tungsten oxide (W$_{3}$O$_{8}$) (space group #65); DFT (PBE); formation energy -2.06 eV/atom [measured: W3O8 (monoclinic): formation enthalpy -2274 kJ/mol (298 K)]
C1b AuMnSb; DFT (PBEsol) (remark: not the ground state; doubtful: it includes the strain energy of another functional's geometry); formation energy 0.13 eV/atom
NbSiC2 (space group P3m1); DFT (PBE) (remark: doubtful: it includes the strain energy of another functional's geometry); formation energy 0.02 eV/atom
nickel indium arsenide (Ni$_{6}$InAs) (space group #123); DFT (PBE); formation energy -0.14 eV/atom
beryllium sulfide (space group #194); DFT (PBEsol); formation energy -0.67 eV/atom [measured: BeS (F-43m): formation enthalpy -230 kJ/mol]
TiPb2S6 (space group P-3m1); DFT-LDA (remark: doubtful: it includes the strain energy of another functional's geometry); formation energy -0.48 eV/atom
barium lutetium manganese oxide (BaLuMn$_{2}$O$_{5}$) (space group #129); PBE+U; formation energy -2.83 eV/atom
ruthenium vanadium oxide (RuV$_{3}$O$_{8}$) (space group #47); DFT (r2SCAN) (remark: doubtful: it includes the strain energy of another functional's geometry); formation energy -2.25 eV/atom
Al4TeSe2S (space group P3m1); DFT-LDA; formation energy -0.62 eV/atom
Mo$_{2}$O$_{3}$S$_{3}$ (space group #35); PBE+D3(BJ); formation energy -0.99 eV/atom
ordered Hf$_{0.8}$Zr$_{0.2}$Se$_{2}$ (space group #164); optB88-vdW (remark: doubtful: it includes the strain energy of another functional's geometry); formation energy -1.43 eV/atom
antiferrodistortive strontium titanate; SevenNet-0+D3(BJ) (machine-learned potential); formation energy -3.28 eV/atom [measured: SrTiO3 (perovskite, Pm-3m): formation enthalpy -397 kcal/mol (298 K)]